First-principles data

Task: estimate the GGA-PBEsol result for Mn2Fe3Ni3 (space group R-3m) (remark: doubtful).
Answer: cell volume per atom 10.3 Å3/atom

Q: What does r²SCAN give for Ag4TeO4S (space group P213) (pressure: 20 GPa)?
A: The cell volume per atom is 13.5 Å3/atom.